## gallium antimonide
PET-OMat, harmonic, on a structure that the potential relaxed and DFT didn't results
ωTO(Γ): 212 cm-1
measured: zone-centre TO phonon 230 cm⁻¹ (zincblende)

## lithium trivanadate [P2_1/m, no. 11]
revPBE+D3 results
remark: the highest polar mode's
ωTO(Γ): 1023 cm-1

## NaCl-type barium selenide
rev-vdW-DF2 results
ωTO(Γ): 108 cm-1
measured: zone-centre TO phonon 100 cm⁻¹

## B1 potassium bromide
PBE0 results
ωTO(Γ): 105 cm-1
measured: zone-centre TO phonon 116 cm⁻¹ (single crystal)

## strontium bismuth niobate [Cmc2_1, no. 36]
HSE06 results
remark: the highest polar mode's
ωTO(Γ): 903 cm-1

## orthorhombic tantalum(V) nitride
r2SCAN results
remark: the highest polar mode's
ωTO(Γ): 853 cm-1

## cubic niobium carbide
PBE0 results
ωTO(Γ): 549 cm-1
measured: zone-centre TO phonon 17 THz (zone-centre optical mode, TO and LO not distinguished)

## inverse spinel magnesium ferrite [Imma, no. 74]
r²SCAN+rVV10 results
remark: the highest polar mode's
ωTO(Γ): 676 cm-1

## CsCl-type thallium bromide [Pm-3m, no. 221]
HSE06 results
remark: too near zero to be told from an imaginary frequency
ωTO(Γ): 19.7 cm-1
measured: zone-centre TO phonon 43 cm⁻¹ (infrared reflectivity oscillator fit)

## cadmium telluride
SCAN results
ωTO(Γ): 136 cm-1
measured: zone-centre TO phonon 141 cm⁻¹ (zincblende, approximate, fundamental infrared lattice vibration)

## copper iron sulfide [I-42d, no. 122]
r²SCAN+D3 results
remark: D3 may have made this false; the highest polar mode's
ωTO(Γ): 371 cm-1

## bismuthinite (Bi2S3) [Pnma]
r²SCAN+rVV10 results
remark: the highest polar mode's
ωTO(Γ): 305 cm-1

## indium nitride
HSEsol results
remark: the highest polar mode's
ωTO(Γ): 489 cm-1
measured: zone-centre TO phonon 451 cm⁻¹ (wurtzite, A1)

## potassium tantalate [Pm-3m, no. 221]
rev-vdW-DF2 results
remark: the highest polar mode's
ωTO(Γ): 526 cm-1

## 2H-tin disulfide
HSE06+D3 results
remark: the highest polar mode's
ωTO(Γ): 355 cm-1

## rock-salt rubidium fluoride
PET-MAD, harmonic, on a structure that the potential relaxed and DFT didn't results
ωTO(Γ): 161 cm-1
measured: zone-centre TO phonon 156 cm⁻¹ (infrared reflectivity oscillator fit)

## rock-salt rubidium bromide [Fm-3m, no. 225]
LDA results
ωTO(Γ): 99.3 cm-1
measured: zone-centre TO phonon 88 cm⁻¹ (infrared reflectivity oscillator fit)

## rock-salt calcium sulfide
BLYP results
ωTO(Γ): 199 cm-1
measured: zone-centre TO phonon 229 cm⁻¹

## terbium manganite [Pnma, no. 62]
r²SCAN+rVV10 results
remark: the highest polar mode's
ωTO(Γ): 596 cm-1

## aluminum antimonide
optB88-vdW results
ωTO(Γ): 304 cm-1
measured: zone-centre TO phonon 318 cm⁻¹ (zincblende, 298 K)

## Al2W3O12 [Pbcn]
PBE+U results
remark: the highest polar mode's
ωTO(Γ): 1016 cm-1

## gamma-CuI [F-43m]
B3LYP results
ωTO(Γ): 103 cm-1
measured: zone-centre TO phonon 128 cm⁻¹ (zinc blende, 190 K, Raman)

## NiWO4 [P2/c]
r²SCAN+D3 results
remark: the highest polar mode's
ωTO(Γ): 853 cm-1

## zinc-blende ZnSe [F-43m]
LDA results
ωTO(Γ): 218 cm-1
measured: zone-centre TO phonon 210 cm⁻¹ (zincblende, 300 K)

## perovskite potassium magnesium fluoride
r2SCAN results
remark: the highest polar mode's
ωTO(Γ): 475 cm-1

## pyrochlore Y2Ti2O7 [Fd-3m]
r²SCAN+D3 results
remark: the highest polar mode's
ωTO(Γ): 549 cm-1

## beta-potassium sulfate
revPBE results
remark: the highest polar mode's
ωTO(Γ): 1080 cm-1

## γ-CuBr [F-43m]
r²SCAN0 results
ωTO(Γ): 133 cm-1
measured: zone-centre TO phonon 121 cm⁻¹ (zinc blende, 190 K, Raman)

## FePS3 [C2/m]
revPBE+D3 results
remark: D3 may have made this false; the highest polar mode's
ωTO(Γ): 566 cm-1

## Mg2Si [Fm-3m]
LAK results
ωTO(Γ): 294 cm-1
measured: zone-centre TO phonon 278 cm⁻¹ (infrared absorption maximum)

## B1 lanthanum monosulfide
PBE0 results
ωTO(Γ): 265 cm-1

## CsCl-type cesium bromide
optB88-vdW results
ωTO(Γ): 75.5 cm-1
measured: zone-centre TO phonon 73.26 cm⁻¹ (300 K)